DFT results

We ran DFT (PBEsol) on zincblende indium monophosphide (biaxially strained by -1% in the (001) plane) and found that its bulk elastic modulus is 69 GPa. Experimentally, unstrained InP (zincblende, F-43m) has a bulk modulus of 72.3 GPa.